Simulation summary

Q: What does PBEsol give for oxygen vacancy in Ru(0001)/amorphous Al2O3/Ru(0001) capacitor stack (interface 2, 2.2 Å from the electrode's outermost plane, site bonded to 2 Al and 1 Ru, 10.5×10¹³ /cm²) (remark: one site in one model)?
A: The Bader electrons gained by the electrode from the defect is 1.18.

Task: estimate the HSE06 result for a N_i center in dysprosium oxide (Dy2O3) (Ia-3, no. 206) (remark: a lower state may be missing; the host's gap may be too narrow; this method missed its lab check; 4f levels left out).
Answer: (3+/2+) defect level above the top of the valence band 0.72 eV, (3+/2+) defect level below the bottom of the conduction band 4.75 eV, (2+/0) defect level above the top of the valence band 1.97 eV, (2+/0) defect level below the bottom of the conduction band 3.51 eV, (0/−) defect level above the top of the valence band 2.95 eV and (0/−) defect level below the bottom of the conduction band 2.53 eV